Simulation summary

AlTiCN in R3m; r²SCAN; volume 9.4 Å³/atom